First-principles data

Compound, System, Method, Remark, Transition level above valence band of amorphous HfO2 (-1/-2) [eV]
O vacancy near the amorphous HfO2/amorphous SiO2 interface, "d_int = 0.8 Å (in a-SiO2, from interface #1)", r²SCAN, one site in one model; a metastable level in HSE06; a lower state of another sort isn't counted; the same calculation in HSE06 missed its lab check, 3.77